MgAs2 in I4122 (at 3 GPa) was studied in r2SCAN (remark: without LO-TO splitting), where its top zone-centre optical mode equals 325 cm^-1.
Within r2SCAN+D3(BJ)-ATM, Hf2ZrTe3S2Se in Cm is found to have a DOS near E<sub>F</sub> (about ±0.4 eV) of 0.167 states/eV per atom and a ΔH<sub>mix</sub> relative to Hf<sub>2</sub>ZrS<sub>5</sub>Se (Cm) and Hf<sub>2</sub>ZrTe<sub>5</sub>Se (Cm) of 12.90 meV per atom.
CoCu<sub>2</sub>Fe<sub>2</sub> in P2/m, No. 10 was studied in HSE06, where its magnetic moment equals 1.64 μB/atom.
Within PBEsol, lithium hydrosulfide (LiHS) in Ama2, No. 40 (fixed LiHSe cell) is found to have a frequency of the lowest Γ-point optical mode (negative values denote imaginary frequencies) of 118.8 cm^-1, a mean electronic dielectric constant ε<sub>∞</sub> of 3.026 and an orientationally averaged refractive index in the long-wavelength limit of 1.740.